Q: What does HSE06 give for a Si-for-Ge substitution (9-fold site) in orthorhombic Zr5Ge3 in Fmmm (1 in every 12 substituted)?
A: The substitution energy E_sub is -0.15 eV.

Task: estimate the HSE06 result for the (100) surface plane of orthorhombic InGaAl3P5 in Imm2 (thickness t = 3.9 Å).
Answer: VBM depth below vacuum 6.09 eV

Task: estimate the HSE06 result for the (100) surface plane of monoclinic MnNi4Ge in C2/m (thickness t = 7.5 Å) (remark: doubtful).
Answer: workfunction 3.95 eV

Task: estimate the HSE06 result for a Ge-for-As substitution in tetragonal CuGa3As2Se2 in P-4m2 (1 in every 8 substituted).
Answer: calculated maximum gap around the Fermi energy 0.783 eV and calculated E_LUMO − E_HOMO 0.000 eV

Q: What does LDA give for the (110) surface of IrCuO4 in I41md (6.6 Å film)?
A: The calculated E_gap is 0.00 eV.

Task: estimate the MS-B86bl result for a neutral Te vacancy (3-fold site) in InBi2Te4 in R-3m (28-atom cell, from the pure elements) (remark: doubtful: it includes the strain energy of another functional's geometry).
Answer: E_form 1.00 eV

Q: What does MACE-MPA-0 (machine-learned potential) give for Ni6CuAl5 in Immm?
A: The E_f is -0.58 eV/atom.

Task: estimate the SG4 result for orthorhombic Li6Zn5Sn in Immm.
Answer: E_f -0.16 eV/atom

Q: What does PBEsol give for the (100) surface of LiBaGaP2 in C2/m (5.4 Å film)?
A: The calculated smallest valence-to-conduction band gap at the same k-point is 1.007 eV.

Q: What does PET-MAD-S 1.6 (machine-learned potential) give for cubic MgZrPdAg in F-43m?
A: The E_f is -0.40 eV/atom.

Q: What does HSE06 give for the (110) surface plane of tetragonal Ir5Rh4Co in P4/mmm (thickness t = 7.6 Å)?
A: The calculated E_gap is 0.00 eV.

Q: What does PET-OMat-S (machine-learned potential) give for monoclinic Hf3Ni2Si3Ge in Cm?
A: The isotropic shear modulus μ (Hill approximation) is 79.21 GPa, the E_Hill is 203.9 GPa, the max. Γ phonon freq. (computed cell) is 459.2 1/cm, the energy relative to the composition-weighted average of Hf3Ni2Si4 and Hf3Ni2Ge4 in their C2/m forms is -1.160 meV atom⁻¹, the Poisson's ratio νH in the Hill approximation is 0.287 and the longitudinal wave velocity of the polycrystalline aggregate is 5.221 km s⁻¹.

Q: What does PBEsol give for the (010) surface plane of monoclinic Ba4AuAg2 in C2/m (thickness t = 12.0 Å)?
A: The workfunction is 2.54 eV.

Q: What does BEEF-vdW give for a neutral Cu monovacancy (site 2 of 3) in tetragonal La2Cu4Zn3In in P-4m2 (simulation box of 30 atoms)?
A: The density of states N(E) averaged over approximately EF ± 0.4 eV is 0.700 states/eV per atom.

Q: What does OFR2 give for a neutral native Mo interstitial in hexagonal Mo2S3Se in P-6m2 (simulation box of 36 atoms)?
A: The total magnetic moment per cell is 3.999 μB and the largest on-site spin moment is 2.551 μB.

Task: estimate the r2SCAN+D3(BJ) result for a two-dimensional crystal of orthorhombic HBiSe2O6 in Cmc2_1 (N = 2 layers) (remark: doubtful).
Answer: conduction band minimum below the vacuum level 2.40 eV

Task: estimate the PET-MAD-S 1.6 (machine-learned potential) result for La4MgIn3 in R-3m.
Answer: E_f -0.51 eV/atom

Task: estimate the r2SCAN result for a Be-for-Si substitution in stannite Cu2ZnSiTe4 in I-42m (1 in every 5 substituted) (remark: doubtful).
Answer: substitution energy E_sub -0.42 eV

Q: What does HSE06 give for Zr2N2Te in P63/mmc?
A: The density of states N(E) averaged over approximately EF ± 0.2 eV is 0.056 states/eV per atom.

Q: What does HSE06 give for a neutral Ag monovacancy (site 2 of 2) in rhombohedral Ag4GeSb3Te8 in R-3m (simulation box of 32 atoms)?
A: The density of states N(E) averaged over approximately EF ± 0.4 eV is 0.295 states/eV per atom.

Task: estimate the PBEsol result for triclinic Ir3Sn4 in P-1.
Answer: a 4.166 Å, b-axis length 5.553 Å, lattice constant c 6.581 Å, theoretical density 12.58 g/cc, average nearest-neighbor distance ⟨dNN⟩ 2.663 Å and average distance d_avg from Ir to the 8 nearest atoms 2.750 Å

Q: What does optPBE-vdW give for the (100) surface plane of tetragonal Lu2Ni2In in P4/mbm (thickness t = 10.8 Å) (remark: doubtful)?
A: The density of states N(E) averaged over approximately EF ± 0.2 eV is 0.668 states/eV per atom.

Task: estimate the HSE06 result for trigonal NbWIrO9 in P3.
Answer: density of states N(E) averaged over approximately EF ± 0.4 eV 0.247 states/eV per atom

Task: estimate the PBEsol result for Ba substituting for K (site 1 of 2) in RbK2BiI6 in R3 (1 in 8).
Answer: substitution energy E_sub -0.40 eV